Calculated properties

Formula  Case  Method  Remark  Result
an O vacancy in amorphous In-Ga oxide (In:Ga = 1:1)  180-atom sample no. 3  HISS + transition-state theory with r²SCAN prefactors  a learned potential made the glass; not checked against measurements; the highest saddle's energy is only estimated; corrected for the glass's own relaxation  log10 diffusion coefficient (cm²/s) of the defect with charge +2 at T = 100 °C -24.5; log10 diffusion coefficient (cm²/s) of the defect with charge +2 at T = 200 °C -19.5; log10 diffusion coefficient (cm²/s) of the defect with charge +2 at T = 300 °C -16.3; log10 diffusion coefficient (cm²/s) of the defect with charge +2 at T = 400 °C -14.1
unterminated a-InGaZnO₄ slab  etch step PF3(g) → F (on 1 In and 1 Zn) + PF2 (on 1 O) (PF3 breaking its P-F bond), computational cell spanning 1.16 nm² in the surface plane  r²SCAN+rVV10  one patch of a glass that a learned potential made  outward dipole moment of the cell with the products adsorbed, relative to the unreacted surface 0.21 e Å